Calculated properties

1. In1 Pt2 [Fm-3m], at 15 GPa: RPA@r²SCAN relative enthalpy ΔH vs. the P63/mmc polymorph 509.9 meV atom⁻¹
2. GaSc2N3 [Amm2]: HSE06 hybrid DFT calculated bandgap energy 2.20 eV